Computed values

When the initial uptake of HfCl4 after the inhibitor butanoic acid (100 Pa; a layer with a one-molecule gap in each cell wherever it stays) on bare W(110) versus amorphous Si3N4 with 4.3 NH2 and 4.3 NH per nm² (precursor at 10 Pa) is calculated with transition-state theory on rev-vdW-DF2//r2SCAN+rVV10 (no better than guessing on published processes) (remark: this method missed its lab check on sticking probabilities; first steps on ideal surfaces, not a film's selectivity; one patch of a glass that a learned potential made; the slab has a lower form; this approach missed its lab check on selectivity; uptake on W(110) is rough), the log10[uptake rate on W(110) / uptake rate on Si3N4] at 250 °C is 8.0.